shorted FeCAP made of (001)-oriented Pca21 Hf0.5Zr0.5O2 and W(110) electrodes, 8 cation planes thick, ordered alloy, bcc W strained to fit the film, abrupt single-domain model, polarization counted from cubic fluorite, with 1/2 O added and 1/2 H added for each outermost cation at its top interface, polarized toward the top interface / RPBE on r²SCAN+rVV10 geometries (remark: not checked against measurements) / top-interface n-type SBH change from its stoichiometric value -0.24 eV
a shorted capacitor of polar (Pca21) Hf0.5Zr0.5O2 (111) between Ru(0001) electrodes, 6 cation planes thick, ordered alloy, hcp Ru strained to fit the film, abrupt single-domain model, polarization counted from cubic fluorite, with Si in place of all the outermost cations at its top interface, polarized away from the top interface / RPBE on r²SCAN+rVV10 geometries (remark: not checked against measurements; the film became distorted at an interface) / top-interface n-type SBH change from its stoichiometric value -0.13 eV